Calculated properties

Calculations on monoclinic ordered Al0.5In1.5SiS in C2 with r²SCAN yield an average ε∞ of 9.794 and a mean long-wavelength refractive index of 3.130.

Calculations on triclinic SiGeN2O in P1 with r²SCAN yield an average ε∞ of 3.655 and a mean long-wavelength refractive index of 1.912.

Calculations on Mg3Zn2Te5 in I-4m2 with r2SCAN+D3(BJ) yield an average ε∞ of 5.971, a mean long-wavelength refractive index of 2.444 and a refractive index difference ne − no of -0.037.

Calculations on triclinic NaAuHPS4 in P1 with r²SCAN yield an average ε∞ of 4.082 and a mean long-wavelength refractive index of 2.020.

Calculations on tetragonal Cu2HgO4 in I41/amd with GGA-PBEsol (remark: doubtful) yield an average ε∞ of 10.36, a κl,avg (300 K) of 5.785 W m⁻¹ K⁻¹, a basal-plane (⊥ c) lattice thermal conductivity at T = 300 K of 8.538 W m⁻¹ K⁻¹, a κL along the c axis at 300 K of 0.279 W m⁻¹ K⁻¹, an orientation-averaged phonon thermal conductivity at 300 K for isotopically pure material of 5.898 W m⁻¹ K⁻¹ and a mean long-wavelength refractive index of 3.219.

With GGA-PBEsol, we obtain for chalcopyrite Ga0.5Al0.5P an average ε∞ of 9.385 and a mean long-wavelength refractive index of 3.063.

With r²SCAN, we obtain for monoclinic InSbF6 in C2/m (+0.75% shear strain between [100] and [010]) an average ε∞ of 2.594 and a mean long-wavelength refractive index of 1.611.

With r2SCAN+D3(BJ), we obtain for monoclinic ordered Ba0.25Sr0.25Ca0.5O2 in C2/m an average ε∞ of 3.291 and a mean long-wavelength refractive index of 1.814.